First-principles data

InP, oxygen interstitial by r2SCAN+rVV10 → distance from the O atom to its nearest neighbour, P (charge 0) 1.60 Å